## Ba2MgZn3Ga4 (space group P-4m2)
DFT-r2SCAN results
Ba 5p orbital occupancy per atom: 6.0
centre of gravity of the occupied Ba 5p states with respect to the Fermi energy: -13.30 eV
Zn 3d orbital occupancy per atom: 10
centre of gravity of the occupied Zn 3d states with respect to the Fermi energy: -7.21 eV
Ga 4s orbital occupancy per atom: 1.6
centre of gravity of the occupied Ga 4s states with respect to the Fermi energy: -5.84 eV

## Nb3Ru (space group Cmcm)
DFT-r2SCAN results
formation energy from the elements: -0.2 eV per atom

## Ni2PdAsTe (space group P21/m)
DFT-r2SCAN results
shear modulus: 31.5 GPa
Young's modulus of elasticity: 82.9 GPa
Poisson ratio (ν): 0.32
mass density: 8.42 g/cm3
bulk modulus under hydrostatic loading: 71.5 GPa
A^U: 0.75

## Cu2Au4AlSb (space group R-3m)
DFT-r2SCAN results
mean Bader basin volume V_Bader of Cu: 11.9 Å3
mean Bader basin volume V_Bader of Au: 21.3 Å3
mean Bader basin volume V_Bader of Al: 6.1 Å3
mean Bader basin volume V_Bader of Sb: 22.1 Å3

## orthorhombic SrGe2O5 (space group Cmce, no. 64)
DFT-r2SCAN results
linear pressure coefficient of Eg: 46.3 meV/GPa
calculated derivative of the band gap with respect to ln V: -5.43 eV
calculated aV (lowest direct gap): -5.43 eV
bulk modulus under hydrostatic loading: 117 GPa

## C10H8Br2CdN2 (space group C2/c)
r2SCAN+rVV10 results
elastic stiffness C11: 19.0 GPa
elastic stiffness C12: 8.5 GPa
elastic stiffness C13: 13.7 GPa
elastic stiffness C22: 41.6 GPa
elastic stiffness C23: 6.7 GPa
elastic stiffness C33: 20.5 GPa

## tetragonal BaPdAuGe2 (space group P4/nmm, no. 129)
DFT-r2SCAN results
mean Bader basin volume V_Bader of Ba: 24.6 Å3
mean Bader basin volume V_Bader of Pd: 21.9 Å3
mean Bader basin volume V_Bader of Au: 23.9 Å3
mean Bader basin volume V_Bader of Ge: 19.4 Å3

## CaAgP (space group Pnma)
DFT-r2SCAN results
bulk-to-shear modulus ratio: 1.67
longitudinal wave velocity: 5.14 km s⁻¹
transverse sound velocity: 2.97 km s⁻¹
mean acoustic wave velocity: 3.30 km s⁻¹
Debye temperature θD: 362 K
amorphous limit of the lattice thermal conductivity: 0.84 W/m-K